Computed values

## α-cristobalite SiO₂ (101) with silanol number αOH = 4.9 nm⁻² (single silanols), O atom (in C4H10AlO4; bonded to O and Al) of the adsorbed product of the step O-AlMe(OiPr)* + O3 → O-Al(OiPr)(OOOMe)* (earlier: AlMe2(OiPr) monomer binds at O-H and loses Me as CH4), coverage 0.61 per nm²
r2SCAN ΔSCF on r2SCAN+rVV10 geometries results
remark: its lab check passed, but had no case like this; the product may have lower forms; less sure, as electrons probably drifted into a level that the hole pulls down
BE(O 1s) relative to E_vac of the surface prior to adsorption (single-line experimental calibration): 538.46 eV
O 1s binding energy shift relative to the substrate peak: 0.49 eV
relaxation contribution to the O 1s chemical shift with respect to the substrate peak: -0.26 eV